(C$_{4}$H$_{8}$O$_{2}$S$_{2}$)(C$_{4}$H$_{6}$O$_{4}$) in P$\bar{1}$ was studied in r²SCAN+rVV10 shifted to the HSE06 gap, where its refractive index at 589 nm for light polarized at 46° to a equals 1.60, its n(589 nm) at 19° from the b axis equals 1.69 and its principal refractive index at 589 nm (axis nearly normal to the ab plane) equals 1.76.